Simulation summary

crystal	symmetry	case	functional	remark	result
Ag5 F2 O4 P1	Amm2	negative charge carriers (e⁻)	HSE06+SOC	-	Seebeck coefficient S at T = 300 K and doping concentration 1e+18 cm⁻³ -393 uV/K; Seebeck coefficient S at T = 300 K and doping concentration 1e+19 cm⁻³ -203 uV/K; Seebeck coefficient S at T = 300 K and doping concentration 1e+20 cm⁻³ -63 uV/K
BaCaZnTe3	Cmcm	electrons	r²SCAN+SOC	-	Seebeck coefficient S at T = 300 K and doping concentration 1e+18 cm⁻³ -392 uV/K; Seebeck coefficient S at T = 300 K and doping concentration 1e+19 cm⁻³ -203 uV/K; Seebeck coefficient S at T = 300 K and doping concentration 1e+20 cm⁻³ -66 uV/K
InAlN2	Pna21	holes	r²SCAN+SOC	-	Seebeck coefficient S at T = 300 K and doping concentration 1e+18 cm⁻³ 666 uV/K; Seebeck coefficient S at T = 300 K and doping concentration 1e+19 cm⁻³ 469 uV/K; Seebeck coefficient S at T = 300 K and doping concentration 1e+20 cm⁻³ 280 uV/K; Seebeck coefficient S at T = 300 K and doping concentration 1e+21 cm⁻³ 119 uV/K
Ba2 Bi1 O6 V1	Cmc2₁	p-type conduction	r²SCAN+SOC	The holes are so heavy that they may hop rather than move in bands, which the calculation assumes	Seebeck coefficient S at T = 300 K and doping concentration 1e+18 cm⁻³ 705 uV/K; Seebeck coefficient S at T = 300 K and doping concentration 1e+19 cm⁻³ 507 uV/K; Seebeck coefficient S at T = 300 K and doping concentration 1e+20 cm⁻³ 308 uV/K; Seebeck coefficient S at T = 300 K and doping concentration 1e+21 cm⁻³ 107 uV/K
Hg1 Mg3 Se4	Pmn2₁	p-type conduction	HSE06+SOC	-	Seebeck coefficient S at T = 300 K and doping concentration 1e+18 cm⁻³ 563 uV/K; Seebeck coefficient S at T = 300 K and doping concentration 1e+19 cm⁻³ 368 uV/K; Seebeck coefficient S at T = 300 K and doping concentration 1e+20 cm⁻³ 187 uV/K; Seebeck coefficient S at T = 300 K and doping concentration 1e+21 cm⁻³ 54 uV/K
Al1 F6 In1 Sn1	Cm	p-type conduction	r²SCAN+SOC	-	Seebeck coefficient S at T = 300 K and doping concentration 1e+18 cm⁻³ 766 uV/K; Seebeck coefficient S at T = 300 K and doping concentration 1e+19 cm⁻³ 568 uV/K; Seebeck coefficient S at T = 300 K and doping concentration 1e+20 cm⁻³ 370 uV/K; Seebeck coefficient S at T = 300 K and doping concentration 1e+21 cm⁻³ 175 uV/K
Be1 Se2 Zn1	P4̄m2	negative charge carriers (e⁻)	HSE06+SOC	-	Seebeck coefficient S at T = 300 K and doping concentration 1e+18 cm⁻³ -406 uV/K; Seebeck coefficient S at T = 300 K and doping concentration 1e+19 cm⁻³ -232 uV/K; Seebeck coefficient S at T = 300 K and doping concentration 1e+20 cm⁻³ -114 uV/K; Seebeck coefficient S at T = 300 K and doping concentration 1e+21 cm⁻³ -35 uV/K
ThNBr (thorium nitride bromide)	P4/nmm	p-type conduction	HSE06+SOC	-	Seebeck coefficient S at T = 300 K and doping concentration 1e+18 cm⁻³ 696 uV/K; Seebeck coefficient S at T = 300 K and doping concentration 1e+19 cm⁻³ 497 uV/K; Seebeck coefficient S at T = 300 K and doping concentration 1e+20 cm⁻³ 300 uV/K; Seebeck coefficient S at T = 300 K and doping concentration 1e+21 cm⁻³ 117 uV/K
F4 Na2 Pd1	P2₁/c	negative charge carriers (e⁻)	HSE06+SOC	The electrons are so heavy that they may hop rather than move in bands, which the calculation assumes	Seebeck coefficient S at T = 300 K and doping concentration 1e+18 cm⁻³ -856 uV/K; Seebeck coefficient S at T = 300 K and doping concentration 1e+19 cm⁻³ -658 uV/K; Seebeck coefficient S at T = 300 K and doping concentration 1e+20 cm⁻³ -459 uV/K; Seebeck coefficient S at T = 300 K and doping concentration 1e+21 cm⁻³ -258 uV/K
O6 Sr3 Y2	I4/mmm	negative charge carriers (e⁻)	r²SCAN+SOC	-	Seebeck coefficient S at T = 300 K and doping concentration 1e+18 cm⁻³ -380 uV/K; Seebeck coefficient S at T = 300 K and doping concentration 1e+19 cm⁻³ -192 uV/K; Seebeck coefficient S at T = 300 K and doping concentration 1e+20 cm⁻³ -58 uV/K
rhombohedral bismuth selenide	-	p-type conduction	r²SCAN+SOC	The undoped crystal's own electrons and holes change the coefficient by 10 μV/K or more up to 10¹⁸ per cm³ at 300 K, up to 10¹⁹ at 600 K and up to 10²⁰ at 900 K, and the second set's often at heavier doping and lower temperature too. Those values, of which some even have their sign reversed, hang on the gap, and on giving electrons and holes the same relaxation time. r2SCAN usually makes a gap too narrow. HSE06 gives these bands a gap of 0.09 eV	Seebeck coefficient S at T = 300 K and doping concentration 1e+18 cm⁻³ 110 uV/K; Seebeck coefficient S at T = 300 K and doping concentration 1e+19 cm⁻³ 189 uV/K; Seebeck coefficient S at T = 300 K and doping concentration 1e+20 cm⁻³ 146 uV/K; Seebeck coefficient S at T = 300 K and doping concentration 1e+21 cm⁻³ 47 uV/K
Cd1 Mg2 Te5 Zn2	I4̄m2	p-type conduction	r²SCAN+SOC	-	Seebeck coefficient S at T = 300 K and doping concentration 1e+18 cm⁻³ 466 uV/K; Seebeck coefficient S at T = 300 K and doping concentration 1e+19 cm⁻³ 279 uV/K; Seebeck coefficient S at T = 300 K and doping concentration 1e+20 cm⁻³ 131 uV/K; Seebeck coefficient S at T = 300 K and doping concentration 1e+21 cm⁻³ 34 uV/K
CaGe2O5	P-1	holes	r²SCAN+SOC	-	Seebeck coefficient S at T = 300 K and doping concentration 1e+18 cm⁻³ 715 uV/K; Seebeck coefficient S at T = 300 K and doping concentration 1e+19 cm⁻³ 517 uV/K; Seebeck coefficient S at T = 300 K and doping concentration 1e+20 cm⁻³ 320 uV/K; Seebeck coefficient S at T = 300 K and doping concentration 1e+21 cm⁻³ 137 uV/K
Ca3(BH4)3(BO3)	Cmc21	holes	r²SCAN+SOC	-	Seebeck coefficient S at T = 300 K and doping concentration 1e+18 cm⁻³ 633 uV/K; Seebeck coefficient S at T = 300 K and doping concentration 1e+19 cm⁻³ 435 uV/K; Seebeck coefficient S at T = 300 K and doping concentration 1e+20 cm⁻³ 242 uV/K; Seebeck coefficient S at T = 300 K and doping concentration 1e+21 cm⁻³ 83 uV/K
Ca1 Mo2 O8 Sr1	I4̄m2	negative charge carriers (e⁻)	r²SCAN+SOC	-	Seebeck coefficient S at T = 300 K and doping concentration 1e+18 cm⁻³ -522 uV/K; Seebeck coefficient S at T = 300 K and doping concentration 1e+19 cm⁻³ -325 uV/K; Seebeck coefficient S at T = 300 K and doping concentration 1e+20 cm⁻³ -145 uV/K; Seebeck coefficient S at T = 300 K and doping concentration 1e+21 cm⁻³ -39 uV/K
Ag1 O4 V1 Zn1	I4̄	p-type conduction	r²SCAN+SOC	The holes are so heavy that they may hop rather than move in bands, which the calculation assumes	Seebeck coefficient S at T = 300 K and doping concentration 1e+18 cm⁻³ 831 uV/K; Seebeck coefficient S at T = 300 K and doping concentration 1e+19 cm⁻³ 633 uV/K; Seebeck coefficient S at T = 300 K and doping concentration 1e+20 cm⁻³ 434 uV/K; Seebeck coefficient S at T = 300 K and doping concentration 1e+21 cm⁻³ 236 uV/K
SnH₅C₂PO₃	Cc	negative charge carriers (e⁻)	r²SCAN+SOC	-	Seebeck coefficient S at T = 300 K and doping concentration 1e+18 cm⁻³ -573 uV/K; Seebeck coefficient S at T = 300 K and doping concentration 1e+19 cm⁻³ -375 uV/K; Seebeck coefficient S at T = 300 K and doping concentration 1e+20 cm⁻³ -178 uV/K; Seebeck coefficient S at T = 300 K and doping concentration 1e+21 cm⁻³ -29 uV/K
Cu2 S1 Se3 Sn1 Zn1	P1	negative charge carriers (e⁻)	HSE06+SOC	-	Seebeck coefficient S at T = 300 K and doping concentration 1e+18 cm⁻³ -225 uV/K; Seebeck coefficient S at T = 300 K and doping concentration 1e+19 cm⁻³ -80 uV/K; Seebeck coefficient S at T = 300 K and doping concentration 1e+20 cm⁻³ -45 uV/K
Cs1 La1 S2	R3̄m	p-type conduction	HSE06+SOC	-	Seebeck coefficient S at T = 300 K and doping concentration 1e+18 cm⁻³ 656 uV/K; Seebeck coefficient S at T = 300 K and doping concentration 1e+19 cm⁻³ 460 uV/K; Seebeck coefficient S at T = 300 K and doping concentration 1e+20 cm⁻³ 281 uV/K; Seebeck coefficient S at T = 300 K and doping concentration 1e+21 cm⁻³ 127 uV/K
As1 In1 S3	Cmc2₁	p-type conduction	HSE06+SOC	-	Seebeck coefficient S at T = 300 K and doping concentration 1e+18 cm⁻³ 570 uV/K; Seebeck coefficient S at T = 300 K and doping concentration 1e+19 cm⁻³ 373 uV/K; Seebeck coefficient S at T = 300 K and doping concentration 1e+20 cm⁻³ 186 uV/K; Seebeck coefficient S at T = 300 K and doping concentration 1e+21 cm⁻³ 62 uV/K
In2 S5 Te1	P1	p-type conduction	HSE06+SOC	-	Seebeck coefficient S at T = 300 K and doping concentration 1e+18 cm⁻³ 650 uV/K; Seebeck coefficient S at T = 300 K and doping concentration 1e+19 cm⁻³ 453 uV/K; Seebeck coefficient S at T = 300 K and doping concentration 1e+20 cm⁻³ 268 uV/K; Seebeck coefficient S at T = 300 K and doping concentration 1e+21 cm⁻³ 114 uV/K
Bi1 Ca4 O1 Sb1	I4mm	negative charge carriers (e⁻)	HSE06+SOC	-	Seebeck coefficient S at T = 300 K and doping concentration 1e+18 cm⁻³ -340 uV/K; Seebeck coefficient S at T = 300 K and doping concentration 1e+19 cm⁻³ -159 uV/K; Seebeck coefficient S at T = 300 K and doping concentration 1e+20 cm⁻³ -49 uV/K
HP-potassium triborate	-	p-type conduction	r²SCAN+SOC	The holes are so heavy that they may hop rather than move in bands, which the calculation assumes	Seebeck coefficient S at T = 300 K and doping concentration 1e+18 cm⁻³ 702 uV/K; Seebeck coefficient S at T = 300 K and doping concentration 1e+19 cm⁻³ 503 uV/K; Seebeck coefficient S at T = 300 K and doping concentration 1e+20 cm⁻³ 307 uV/K; Seebeck coefficient S at T = 300 K and doping concentration 1e+21 cm⁻³ 121 uV/K
inverse spinel magnesium gallate	P4₁22	negative charge carriers (e⁻)	HSE06+SOC	-	Seebeck coefficient S at T = 300 K and doping concentration 1e+18 cm⁻³ -341 uV/K; Seebeck coefficient S at T = 300 K and doping concentration 1e+19 cm⁻³ -158 uV/K; Seebeck coefficient S at T = 300 K and doping concentration 1e+20 cm⁻³ -44 uV/K
Bi6 O12 Se1	R3̄	negative charge carriers (e⁻)	HSE06+SOC	-	Seebeck coefficient S at T = 300 K and doping concentration 1e+18 cm⁻³ -599 uV/K; Seebeck coefficient S at T = 300 K and doping concentration 1e+19 cm⁻³ -400 uV/K; Seebeck coefficient S at T = 300 K and doping concentration 1e+20 cm⁻³ -202 uV/K; Seebeck coefficient S at T = 300 K and doping concentration 1e+21 cm⁻³ -41 uV/K
Ca₁₂Al₁₄O₃₃ (C12A7)	I4̄	negative charge carriers (e⁻)	HSE06+SOC	-	Seebeck coefficient S at T = 300 K and doping concentration 1e+18 cm⁻³ -411 uV/K; Seebeck coefficient S at T = 300 K and doping concentration 1e+19 cm⁻³ -220 uV/K; Seebeck coefficient S at T = 300 K and doping concentration 1e+20 cm⁻³ -71 uV/K
Bi1 Ca2 Ga1 O6	P2₁/c	negative charge carriers (e⁻)	HSE06+SOC	-	Seebeck coefficient S at T = 300 K and doping concentration 1e+18 cm⁻³ -409 uV/K; Seebeck coefficient S at T = 300 K and doping concentration 1e+19 cm⁻³ -218 uV/K; Seebeck coefficient S at T = 300 K and doping concentration 1e+20 cm⁻³ -73 uV/K
Cd1 Mg1 S1 Se1	R3m	negative charge carriers (e⁻)	r²SCAN+SOC	-	Seebeck coefficient S at T = 300 K and doping concentration 1e+18 cm⁻³ -278 uV/K; Seebeck coefficient S at T = 300 K and doping concentration 1e+19 cm⁻³ -110 uV/K; Seebeck coefficient S at T = 300 K and doping concentration 1e+20 cm⁻³ -29 uV/K
Ge2 O6 Si1	C2/c	p-type conduction	HSE06+SOC	The holes are so heavy that they may hop rather than move in bands, which the calculation assumes	Seebeck coefficient S at T = 300 K and doping concentration 1e+18 cm⁻³ 766 uV/K; Seebeck coefficient S at T = 300 K and doping concentration 1e+19 cm⁻³ 568 uV/K; Seebeck coefficient S at T = 300 K and doping concentration 1e+20 cm⁻³ 371 uV/K; Seebeck coefficient S at T = 300 K and doping concentration 1e+21 cm⁻³ 178 uV/K
In2 Si1 Te1	I4̄2d	p-type conduction	r²SCAN+SOC	The undoped crystal's own electrons and holes change the coefficient by 10 μV/K or more up to 10¹⁸ per cm³ at 900 K, and the second set's often at heavier doping and lower temperature too. Those values hang on the gap, and on giving electrons and holes the same relaxation time. r2SCAN usually makes a gap too narrow. HSE06 gives these bands a gap of 0.98 eV	Seebeck coefficient S at T = 300 K and doping concentration 1e+18 cm⁻³ 396 uV/K; Seebeck coefficient S at T = 300 K and doping concentration 1e+19 cm⁻³ 229 uV/K; Seebeck coefficient S at T = 300 K and doping concentration 1e+20 cm⁻³ 106 uV/K; Seebeck coefficient S at T = 300 K and doping concentration 1e+21 cm⁻³ 38 uV/K
MgF₂ (magnesium fluoride)	Pa3̄	p-type conduction	r²SCAN+SOC	The holes are so heavy that they may hop rather than move in bands, which the calculation assumes	Seebeck coefficient S at T = 300 K and doping concentration 1e+18 cm⁻³ 821 uV/K; Seebeck coefficient S at T = 300 K and doping concentration 1e+19 cm⁻³ 623 uV/K; Seebeck coefficient S at T = 300 K and doping concentration 1e+20 cm⁻³ 426 uV/K; Seebeck coefficient S at T = 300 K and doping concentration 1e+21 cm⁻³ 235 uV/K
Ba3 N7 P3	P2/c	p-type conduction	r²SCAN+SOC	-	Seebeck coefficient S at T = 300 K and doping concentration 1e+18 cm⁻³ 655 uV/K; Seebeck coefficient S at T = 300 K and doping concentration 1e+19 cm⁻³ 457 uV/K; Seebeck coefficient S at T = 300 K and doping concentration 1e+20 cm⁻³ 261 uV/K; Seebeck coefficient S at T = 300 K and doping concentration 1e+21 cm⁻³ 81 uV/K